First-principles data

At the r²SCAN level, B₄C₂Ni₄ThY in Cmmm, No. 65 shows a mean density of states in a window of roughly ±0.4 eV centred on EF of 0.459 states/eV per atom and a mixing enthalpy with respect to I4/mmm ThNi₂B₂C and I4/mmm YNi₂B₂C of 8.194 meV atom⁻¹.
At the GGA-PBE level, N₂TaZr in P-6m2, No. 187 shows a mean density of states in a window of roughly ±0.4 eV centred on EF of 0.368 states/eV per atom, an arithmetic mean of the Voigt and Reuss shear moduli of 163.7 GPa, an E_VRH of 412.4 GPa, a C11 of 534.9 GPa, a C12 of 172.0 GPa and a C13 of 150.0 GPa.
At the LAK level, full-Heusler MnNi₂Sn shows a mean density of states in a window of roughly ±0.4 eV centred on EF of 0.555 states/eV per atom, a near-EF spin polarization of -37.63 % and a max. atomic spin moment ms of 3.870 Bohr magnetons.
According to WC, SeY in Immm, No. 71 has a mean density of states in a window of roughly ±0.4 eV centred on EF of 0.478 states/eV per atom.
According to GGA-PBE, a neutral N interstitial (Nᵢ) in Ir₃O₈Rh in P2/m, No. 10 (24-atom cell) has a mean density of states in a window of roughly ±0.4 eV centred on EF of 0.462 states/eV per atom.
According to GGA-PBEsol, As substituting for Si (9-fold site) in Ta5Si3 in Fmmm (1 in 12) has a mean density of states in a window of roughly ±0.4 eV centred on EF of 0.387 states/eV per atom.
According to PW91, a neutral vacancy on the Ta sublattice (VTa) (site 1 of 2) in ordered Ta₀.₅Nb₀.₅N in Cm, No. 8 (24-atom cell) has a mean density of states in a window of roughly ±0.4 eV centred on EF of 0.229 states/eV per atom.
According to GGA-PBE, a substitutional Au impurity at the Ni site (AuNi) in CoNiSi₄ in R-3m, No. 166 (1 in 4) has a mean density of states in a window of roughly ±0.4 eV centred on EF of 0.188 states/eV per atom.
According to r²SCAN, Ag substituting for Ni in B2 NiMn in Pm-3m (1 in 16) has a mean density of states in a window of roughly ±0.4 eV centred on EF of 0.500 states/eV per atom, a near-EF spin polarization of -38.04 %, a total spin magnetic moment of the cell of 74.05 Bohr magnetons and a max. atomic spin moment ms of 3.687 Bohr magnetons.
At the GGA-PBEsol level, Ni₅Pt₃Si₈ in Pm, No. 6 shows a mean density of states in a window of roughly ±0.4 eV centred on EF of 0.308 states/eV per atom.
According to GGA-PBEsol, a substitutional Ge impurity at the Al site (GeAl) in Al₄CuTi in I4/mmm, No. 139 (1 in 16) (remark: doubtful) has a mean density of states in a window of roughly ±0.4 eV centred on EF of 0.671 states/eV per atom.
At the rSCAN level, a neutral vacancy on the N sublattice (VN) (site 1 of 2) in beta-NTa₂ (27-atom cell) shows a mean density of states in a window of roughly ±0.4 eV centred on EF of 0.458 states/eV per atom.
At the GGA-PBE level, a substitutional Bi impurity at the Ta site (BiTa) in CNTaW in Pmm2, No. 25 (25% Bi) shows a mean density of states in a window of roughly ±0.4 eV centred on EF of 0.286 states/eV per atom.
At the PBE+D3(BJ) level, Pb substituting for Sb in SbGaSe2Te in R3m (1 in 7) shows a mean density of states in a window of roughly ±0.4 eV centred on EF of 0.185 states/eV per atom.
At the optB88-vdW level, a substitutional Zr impurity at the Ti site (ZrTi) (next to 3 Ge and 7 Si) in ordered TiGe₀.₅Si₁.₅ in C2, No. 5 (1 in 12) shows a mean density of states in a window of roughly ±0.4 eV centred on EF of 0.363 states/eV per atom.
At the LAK level, a substitutional Au impurity at the Pt site (AuPt) (site 2 of 4) in NiPt₄Si₅ in P3m1, No. 156 (1 in 12) shows a mean density of states in a window of roughly ±0.4 eV centred on EF of 0.322 states/eV per atom.
At the r²SCAN level, ordered Hf₀.₇₅Zr₀.₂₅N in Cm, No. 8 shows a mean density of states in a window of roughly ±0.4 eV centred on EF of 0.237 states/eV per atom.
At the GGA-PBE level, a substitutional Al impurity at the Sn site (AlSn) in Se₄SnTa in P-3m1, No. 164 (1 in 4) shows a mean density of states in a window of roughly ±0.4 eV centred on EF of 0.386 states/eV per atom.
At the r²SCAN level, a neutral vacancy on the Hf sublattice (VHf) (next to 6 Hf, 2 Y and 4 Zr) in Hf₂YZr in Pmm2, No. 25 (32-atom cell) shows a mean density of states in a window of roughly ±0.4 eV centred on EF of 1.017 states/eV per atom.
At the GGA-PBEsol level, a substitutional N impurity at the O site (NO) (next to 1 Cr and 2 Nb) in CrNbO₄ in I-4m2, No. 119 (25% N) shows a mean density of states in a window of roughly ±0.4 eV centred on EF of 0.434 states/eV per atom, a near-EF spin polarization of 98.30 %, a total spin magnetic moment of the cell of 2 Bohr magnetons and a max. atomic spin moment ms of 1.959 Bohr magnetons.
At the GGA-PBE level, a substitutional W dopant (WMo) in body-centered cubic Mo (12.5% W) shows a mean density of states in a window of roughly ±0.4 eV centred on EF of 0.648 states/eV per atom.
At the GGA-PBE level, β-CNb₂ in P-31m, No. 162 shows a mean density of states in a window of roughly ±0.4 eV centred on EF of 0.487 states/eV per atom.
At the DFT-LDA level, PbPd₆Zn in P4/mmm, No. 123 shows a mean density of states in a window of roughly ±0.4 eV centred on EF of 0.812 states/eV per atom.
According to vdW-DF-cx, a substitutional Sb impurity at the Nb site (SbNb) in NbS₂Se₂W in P3m1, No. 156 (1 in 4) has a mean density of states in a window of roughly ±0.4 eV centred on EF of 0.275 states/eV per atom.